DFT results

With harmonic transition-state theory on RPBE//rev-vdW-DF2, we obtain for the decomposition of surface-bound Ta(C2H5)F4 to surface-bound TaF4 and C2H5 on aluminum-terminated Al3Ta(110) (remark: the saddle has no imaginary mode on a rigid slab; the saddle is mainly another motion than the bond's breaking) a log10(k_f/s⁻¹) at 200 °C of 9.9, a log10(k_f/s⁻¹) at 300 °C of 10.4, a log10(k_f/s⁻¹) at 400 °C of 10.8 and a log10(k_rev/s⁻¹) at 300 °C, per site at unit coverages of 5.9. With r2SCAN with HSE06 band edges + a hydrogenic model with r2SCAN's band mass, we obtain for interstitial arsenic in rutile stannic oxide (remark: a lower state may be missing; the host's gap may be too narrow) a (2+/+) double donor level above the valence band of 2.75 eV, a (2+/+) double donor level below the conduction band of 0.10 eV, a (+/0) donor level above the valence band of 2.83 eV and a (+/0) donor level below the conduction band of 0.02 eV. Calculations on an O atom (bonded to 2 In and 2 Zn at 1.89 to 2.19 Å) in a-In-Zn-O (cation ratio In:Zn = 2:1) (defect-free, quenched sample 2) with HSE06 on r2SCAN geometries (remark: such values missed their lab check; a learned potential made the glass) yield a C_Q(¹⁷O) of 2.53 MHz. With LAK on r2SCAN geometries, we obtain for an O atom (bonded to 1 In, 1 Ga and 1 Zn; 2.81 Å from the defect) at interstitial H (charge -1; as a hydroxyl; nearest metals Zn at 2.5 Å, Zn at 2.5 Å, Ga at 2.7 Å, In at 2.9 Å and Ga at 3.0 Å) in am-InGaZnO4 (remark: such values missed their lab check; a learned potential made the glass; it may ionize in a larger cell; metals trap two of the electrons, and in HSE06 such forms are almost never as stable as charge +1) a C_Q(¹⁷O) of 4.45 MHz.